Simulation summary

DFT (PBE) run on MoN (molybdenum mononitride) (P63/mmc), neutral C in an interstitial position (C_i), 32-atom cell, N-rich finished: formation enthalpy = 4.13 eV
DFT (PBE) run on ordered MgS0.5Se0.5 (Cm), neutral Mg vacancy defect (VMg) (site 6 of 6), 36-atom cell, from the pure elements (remark: doubtful: it includes the strain energy of another functional's geometry) finished: formation enthalpy = 4.95 eV
PBE+D3(BJ) run on ordered Sn0.5Ge0.5Se2 (P-3m1), neutral Se vacancy defect (VSe) (next to 3 Sn), 24-atom cell, from the pure elements finished: formation enthalpy = 1.25 eV
SevenNet-l3i5 (machine-learned potential) run on Na2Li2TeSe (R3m), neutral Te vacancy, 24-atom cell, from the pure elements finished: formation enthalpy = 2.33 eV
PET-OMat-S (machine-learned potential) run on CoNiAl (P3m1), neutral Al vacancy, 27-atom cell, from the pure elements finished: formation enthalpy = 1.38 eV
DFT (PBE) run on NbTaK2O6 (P4/mmm), neutral O vacancy defect (VO) (next to 2 Ta), 30-atom cell, from the pure elements (remark: doubtful: it includes the strain energy of another functional's geometry) finished: formation enthalpy = 5.51 eV
PW91 run on ordered GaP0.5As0.5 (Cm), neutral H in an interstitial position (H_i), under -0.75% of biaxial strain in the (11-20) plane ({110} on the underlying cubic axes), 36-atom cell, from the pure elements (remark: doubtful: it includes the strain energy of another functional's geometry) finished: formation enthalpy = 2.07 eV
r2SCAN meta-GGA run on MoHfN2 (P3), neutral Mo-on-Hf antisite defect (MoHf) (6-fold site), 36-atom cell, from the pure elements (remark: doubtful) finished: formation enthalpy = 3.73 eV
r2SCAN meta-GGA run on GeSb2Se4, neutral Se-on-Ge antisite defect (SeGe) in a sheet, 28-atom cell, from the pure elements (remark: doubtful: it includes the strain energy of another functional's geometry) finished: formation enthalpy = 1.08 eV
rev-vdW-DF2 run on D023 ZrAl3 (I4/mmm), neutral Zr-on-Al antisite (site 1 of 3), 40-atom cell, Al-rich (remark: doubtful: it includes the strain energy of another functional's geometry) finished: formation enthalpy = 3.86 eV
PET-OMAD-S (machine-learned potential) run on ordered HgS0.5Se0.5 (P-4m2), neutral Hg vacancy defect (VHg), 32-atom cell, from the pure elements finished: formation enthalpy = 2.06 eV
r2SCAN+D4 run on GaS (gallium(II) sulfide) (R-3m), neutral S self-interstitial (S_i), under +2.4% of biaxial strain in the (0001) plane, 52-atom cell, S-rich (remark: doubtful: it includes the strain energy of another functional's geometry) finished: formation enthalpy = 1.49 eV
PET-OMAD-S (machine-learned potential) run on ordered Hf0.75Ti0.25N (I4/mmm), neutral Hf vacancy defect (VHf) (site 1 of 2), 32-atom cell, from the pure elements finished: formation enthalpy = 2.91 eV
PBE+D3(BJ) run on Ge3Si3N8 (R-3m), neutral Ge vacancy (4-fold site), 28-atom cell, from the pure elements (remark: doubtful: it includes the strain energy of another functional's geometry) finished: formation enthalpy = 8.26 eV
DFT (PBEsol) run on Ga2FeTe4 (P-42m), neutral Te vacancy defect (VTe), 28-atom cell, from the pure elements (remark: not the ground state) finished: formation enthalpy = 2.27 eV
MS2 run on Li4Mg2PbSn (R-3m), neutral Li-on-Sn antisite, 32-atom cell, from the pure elements (remark: doubtful: it includes the strain energy of another functional's geometry) finished: formation enthalpy = 1.36 eV
MACE-MPA-0 (machine-learned potential) run on AgLi3 (Fm-3m), neutral Li-on-Ag antisite defect (LiAg), 32-atom cell, Ag-rich finished: formation enthalpy = 0.92 eV
PET-MAD-S 1.6 (machine-learned potential) run on δ′-dititanium nitride, neutral Ti vacancy defect (VTi), 30-atom cell, Ti-rich finished: formation enthalpy = 3.74 eV
DFT (PBEsol) run on alpha-LiH2N (I-4), neutral H interstitial, 64-atom cell, from the pure elements finished: formation enthalpy = 1.79 eV
DFT (PBE) run on YBiO2Te (I4mm), neutral Bi vacancy defect (VBi), 25-atom cell, from the pure elements (remark: doubtful: it includes the strain energy of another functional's geometry) finished: formation enthalpy = 3.31 eV
DFT (PBEsol) run on HfNi2Si2 (I4/mmm), neutral Hf-on-Ni antisite, 25-atom cell, from the pure elements finished: formation enthalpy = 2.75 eV
RPBE run on ordered Al0.25In0.75P (P-43m), neutral Al-on-In antisite defect (AlIn), 32-atom cell, from the pure elements (remark: doubtful: it includes the strain energy of another functional's geometry) finished: formation enthalpy = -1.07 eV
PET-MAD-S 1.6 (machine-learned potential) run on delta-tungsten mononitride (P-6m2), neutral W vacancy defect (VW), 36-atom cell, N-rich finished: formation enthalpy = -3.34 eV
DFT (PBEsol) run on ST12 germanium, neutral vacancy (VGe) (site 2 of 2), 24-atom cell, from the pure elements (remark: doubtful: it includes the strain energy of another functional's geometry) finished: formation enthalpy = 1.97 eV